Simulation summary

r2SCAN+rVV10 gives KTiO(NO₃)₃ [P2₁] a formation enthalpy of -1.15 eV/atom. DFT (r2SCAN) gives titanium niobium oxide (TiNb₃O₆) [R3̄] a formation enthalpy of -2.80 eV/atom. r2SCAN+U predicts that Ti₃GeO₈ [P4̄m2] has a formation enthalpy of -2.92 eV/atom. DFT (r2SCAN) predicts that CsCaLaNi₆P₆ [P4/nmm] has a formation enthalpy of -0.84 eV/atom. DFT (r2SCAN) predicts that hafnium molybdenum oxide (HfMo₂O₈) [P3̄m1] has a formation enthalpy of -2.55 eV/atom. r2SCAN+rVV10 predicts that BaSrErTaO₆ [I4̄] (NM calculation) has a formation enthalpy of -3.56 eV/atom. r2SCAN+rVV10 gives RaBa₁₁Te₄O₂₄ [I4₁/a] a formation enthalpy of -2.56 eV/atom. r2SCAN+rVV10 predicts that Ir4Ge3As2Se3 [P1] has a formation enthalpy of -0.52 eV/atom. DFT (r2SCAN) predicts that intermetallic NiZn₂ [Cmmm] has a formation enthalpy of -0.18 eV/atom. DFT (r2SCAN) gives Be2GaC [R-3m] a formation enthalpy of -0.15 eV/atom. DFT (r2SCAN) gives actinium oxide (Ac₂O₃) [C2/m] a formation enthalpy of -3.59 eV/atom. DFT (r2SCAN) predicts that ordered Ba₁.₇₅Sr₀.₂₅BiAlO₆ [P4̄3m] has a formation enthalpy of -2.45 eV/atom. r2SCAN+U gives BaSr3Mn4O12 [Im-3m] a formation enthalpy of -2.48 eV/atom. DFT (r2SCAN) gives CaSnWO6 [P312] a formation enthalpy of -2.40 eV/atom. DFT (r2SCAN) gives Mn₃Co₃GeSiP [P6̄] a formation enthalpy of -0.43 eV/atom. r2SCAN+rVV10 predicts that In2GeO2N2 [Imma] has a formation enthalpy of -0.84 eV/atom. DFT (r2SCAN) predicts that magnesium zirconium tantalum nitride (Mg₅ZrTa₂N₈) [P1] has a formation enthalpy of -1.39 eV/atom. rev-vdW-DF2 predicts that Sn2AsTe [R-3m] has a formation enthalpy of -0.17 eV/atom. r2SCAN+D4 predicts that Y₂NF₂ [P3̄m1] has a formation enthalpy of -3.13 eV/atom. r2SCAN+rVV10 predicts that SrThAsN [F4̄3m] has a formation enthalpy of -1.50 eV/atom. DFT (r2SCAN) predicts that potassium bismuth vanadium oxide (K₂BiVO₆) [P2₁2₁2₁] has a formation enthalpy of -1.91 eV/atom. r2SCAN+rVV10 gives Zn2GeSe4 [I-42m] a formation enthalpy of -0.60 eV/atom. DFT-PBEsol gives intermetallic Nb₂Be₁₇ [R3̄m] a formation enthalpy of -0.19 eV/atom. DFT (r2SCAN) predicts that intermetallic OsBe₂ [I4/mmm] has a formation enthalpy of -0.10 eV/atom. DFT (r2SCAN) predicts that Gd₄W₄SiO₂₀ [I4₁/a] has a formation enthalpy of -2.97 eV/atom. DFT (r2SCAN) predicts that ordered ScGe₀.₅Si₀.₅O [P4̄m2] has a formation enthalpy of -2.22 eV/atom. DFT (r2SCAN) predicts that sodium titanium sulfide (NaTiS₂) [P6₃/mmc] has a formation enthalpy of -1.58 eV/atom. hybrid DFT (HSE06) predicts that HgZnTe2 [R3m] has a formation enthalpy of -0.43 eV/atom. DFT (r2SCAN) predicts that rubidium titanium fluoride (RbTiF₅) [Imma] has a formation enthalpy of -3.57 eV/atom. DFT (r2SCAN) predicts that WSiO5 [Pnma] has a formation enthalpy of -2.57 eV/atom. r2SCANh predicts that rubidium mercury gallium oxide (RbHg₂GaO₄) [P4₂/n] has a formation enthalpy of -1.03 eV/atom. r2SCANh gives potassium lithium tin telluride (KLiSn₂Te₃) [P6₃mc] a formation enthalpy of -0.67 eV/atom.